- tetragonal HfGeO4 (hafnium germanate) (I41/amd): TASK computed maximum bandgap in the neighbourhood of the Fermi energy 6.118 eV, computed electronic gap between occupied and empty levels 6.118 eV
- cubic Nb3Rh (Fm-3m), (110)-oriented surface, d_slab = 6.8 Å: DFT-PBEsol DOS within ~0.2 eV of EF 1.093 states/eV per atom
- monoclinic AuAsTe (C2/m), (001)-oriented surface, d_slab = 11.8 Å: DFT-HSE06 (remark: doubtful) DOS within ~0.2 eV of EF 0.251 states/eV per atom
- rhombohedral HfPd4Al3 (R-3m), Ta substituting for Hf, 1 out of 4: optB88-vdW DOS within ~0.4 eV of EF 0.472 states/eV per atom
- monoclinic In2Al2BAs5 (Cm): PET-OMat-S+D3(BJ) (machine-learned potential) isotropic shear modulus μ (Hill approximation) 34.97 GPa, VRH Young's modulus 89.93 GPa, maximum zone-centre vibrational frequency of the computational cell 593.5 cm^-1, Poisson's ratio νH in the Hill approximation 0.286, Vickers hardness HV from an empirical formula 5.280 GPa, isotropic aggregate VP 4.876 km/s
- Ca2Pd (P31m), Zn substituting for Pd (site 2 of 2), 1 in 9: DFT-PBEsol DOS within ~0.4 eV of EF 0.522 states/eV per atom
- Na6AsBi (P-6m2), (11-20) surface, 5.2 Å film: HISS computed Eg 0.83 eV
- LiNbO3-type ZnSnO3 (R3c), Cu substituting for Sn, 1 in 8: DFT-PBEsol net spin magnetic moment per cell 1 Bohr magnetons, maximum atom-resolved spin moment 0.514 Bohr magnetons
- LaTaO4 (I41/a), (001) surface, 5.7 Å film: N12-SX electron affinity 1.50 eV
- monoclinic Ta2W3Mo2 (C2/m), neutral Mo antisite on the Ta site, 28-atom cell, μi = μi(pure element): DFT-r2SCAN ΔEf 0.23 eV
- Ta3NbCo8 (Imm2): MACE-MPA-0 (machine-learned potential) maximum zone-centre vibrational frequency of the computational cell 310.9 cm^-1, mixing energy relative to TaCo2 and NbCo2 in the P63/mmc structure -1.434 meV per atom
- Mn2CoGe (F-43m), Ga substituting for Co, 1 in 8: DFT-r2SCAN (remark: doubtful: the cells may be in different spin or electronic states, so their differences needn't come from the stated change) DOS within ~0.4 eV of EF 0.544 states/eV per atom, spin polarisation of the electronic states near the Fermi level 13.51 %, net spin magnetic moment per cell 21.73 Bohr magnetons, maximum atom-resolved spin moment 3.543 Bohr magnetons
- tetragonal BaRh2B2 (I4/mmm), neutral B monovacancy, periodic cell with 25 atoms: DFT-PBEsol DOS within ~0.4 eV of EF 0.383 states/eV per atom
- Ca3Ag2Al7 (R-3m), Cd substituting for Ag, 1 in 8: r²SCAN-L (remark: doubtful: it includes the strain energy of another functional's geometry) substitutional energy 0.38 eV
- orthorhombic Al2BP3 (Imm2), (100)-oriented surface, d_slab = 7.2 Å: DFT (LDA) electron affinity 4.88 eV
- orthorhombic PbSn2Te3 (Immm), (100)-oriented surface, d_slab = 9.0 Å: DFT-r2SCAN computed smallest valence-to-conduction band gap at the same k-point 0.849 eV
- hexagonal BaFe2Al9 (P6/mmm): HSE12s DOS within ~0.4 eV of EF 0.437 states/eV per atom
- rhombohedral Nb2Mo3 (R-3m), (0001)-oriented surface, d_slab = 9.2 Å: DFT-r2SCAN electron work function 3.87 eV
- orthorhombic VMoB2 (Pmc21): SevenNet-0 (machine-learned potential) isotropic shear modulus μ (Hill approximation) 88.04 GPa, VRH Young's modulus 239.6 GPa, maximum zone-centre vibrational frequency of the computational cell 645.0 cm^-1, mixing energy relative to VB and MoB in the Pnma structure 30.68 meV per atom, Poisson's ratio νH in the Hill approximation 0.361, isotropic aggregate VP 7.531 km/s
- hexagonal AgCu6In (P-6m2), neutral Cu monovacancy (site 1 of 2), periodic cell with 24 atoms: HISS DOS within ~0.4 eV of EF 0.211 states/eV per atom
- A15 trimolybdenum silicide (Pm-3n), Mn substituting for Si, 1 out of 8: DFT-HSE06 (remark: doubtful) substitutional energy 1.84 eV
- Y3PSe2 (P-3m1), (10-10) surface, 13.8 Å film: DFT-HSE06 computed Eg 0.00 eV
- rhombohedral ZnGeN2 (zinc germanium dinitride) (R3m), (11-20)-oriented surface, d_slab = 8.0 Å: PET-MAD-S 1.6 (machine-learned potential) surface energy 1.38 J m⁻²
- hexagonal NaFeH3 (P63/mmc): MS-B86bl DOS within ~0.4 eV of EF 0.394 states/eV per atom, spin polarisation of the electronic states near the Fermi level -50.80 %, maximum atom-resolved spin moment 1.795 Bohr magnetons
- orthorhombic Y4C5 (Pbam), Hf substituting for Y (5-fold site), 1 out of 16: DFT-r2SCAN unit-cell edge length a 6.563 angstrom, b 11.81 angstrom, c lattice constant 3.665 angstrom, per-atom volume change ΔV/V0 -1.928 %
- Cu5As2O10 (P-1), neutral Cu-on-As antisite, 34-atom cell: DFT-PBEsol (remark: doubtful: the moment doesn't fit the electron count, so bands are partly filled on this k-mesh) DOS within ~0.4 eV of EF 0.521 states/eV per atom, spin polarisation of the electronic states near the Fermi level -5.77 %, net spin magnetic moment per cell 1.473 Bohr magnetons, maximum atom-resolved spin moment 0.450 Bohr magnetons
- cubic Hf3N4 (I-43d), Ti substituting for Hf, 1 in 12: vdW-DF-cx (remark: doubtful: it includes the strain energy of another functional's geometry) substitutional energy 1.08 eV
- orthorhombic HgZn2S3 (Imm2), (100)-oriented surface, d_slab = 7.8 Å: DFT-r2SCAN electron affinity 4.11 eV
- Al4P3As (P3m1), (11-20) surface, 3.9 Å film: MS-PBEl IP 5.99 eV
- GdSI, Bi substituting for S in a sheet, 1 in 12: DFT-r2SCAN (remark: doubtful) IP 5.89 eV
- orthorhombic Al2TiO5 (dialuminium titanium pentaoxide) (Cmc21), Si substituting for Al (site 1 of 2), 1 out of 12: PBE0 computed maximum bandgap in the neighbourhood of the Fermi energy 3.742 eV, computed electronic gap between occupied and empty levels 1.813 eV, net spin magnetic moment per cell 1 Bohr magnetons, maximum atom-resolved spin moment 0.709 Bohr magnetons
- triclinic InClBr2 (P1), I substituting for Cl (site 2 of 2), 1 out of 8: SCAN+rVV10 (remark: doubtful: it includes the strain energy of another functional's geometry) substitutional energy 0.82 eV